Calculated properties

Crystal	Symmetry	System	Method	Atomic volume [Å^3/atom]
ZrTaMo	Cmmm	1 + 1 superlattice	GGA-PBE	18.8
PdPb4	Ccce	-	GGA-PBE	29.1